Calculated properties

LaY0.75Pd0.25O3 in Pnma, random substitutional alloy
functional: DFT-r2SCAN
mean nearest neighbour distances (Y–O): 2.25 Å
mean nearest neighbour distances (Pd–O): 2.15 Å